wurtzite SiGe (P63mc, No. 186)
functional: PBE0@PBE
theoretical bandgap: 1.57 eV
measured: Si0.5Ge0.5 (alloy, amorphous): optical gap = 1.43 eV (film, hydrogenated a-Si,Ge:H, about 50 at.% Ge, magnetron sputtered, Tauc plot)

AlB5N6 (P3m1), +2% uniaxial strain along [1-100]
functional: GFN1-xTB (tight binding)
theoretical bandgap: 0.96 eV

WO3 (tungsten(VI) oxide) (Pm-3m, No. 221), -2% biaxial strain parallel to (001)
functional: GW (G₀W₀@PBE)
theoretical bandgap: 0.90 eV
measured: unstrained WO3 (phase not stated): band gap = 2.8 eV (indirect, approximate)

Cu1 H2 In1 O2 (C2, No. 5)
functional: r2SCAN+D4
theoretical bandgap: 0.00 eV

InGaAlSb3 (Imm2)
functional: HSE06@PBE
theoretical bandgap: 0.84 eV

tetragonal BaO2 (I4/mmm), +2% uniaxial strain along [100], other dimensions held
functional: HSE06
theoretical bandgap: 3.70 eV

Ge1 Ni2 Pt2 Si3 (Pm, No. 6), +1.6% biaxial strain parallel to (100)
functional: PBEsol
theoretical bandgap: 0.00 eV

wurtzite lithium fluoride
functional: GW (G₀W₀@PBEsol)
theoretical bandgap: 12.02 eV
measured: LiF (NaCl structure, Fm-3m): band gap = 13.6 eV

CuAgB2H8 (P3m1)
functional: GW (G₀W₀@PBE)
theoretical bandgap: 3.77 eV

Se1 Te2 Zn3 (P3m1, No. 156), +1% biaxial strain parallel to (0001)
functional: HSE06@PBE
theoretical bandgap: 1.47 eV

Se5 Te3 W4 (P3m1, No. 156)
functional: r2SCAN
theoretical bandgap: 0.58 eV

Pd1 Pt1 Si2 (Pmc21, No. 26)
functional: revTPSS
theoretical bandgap: 0.00 eV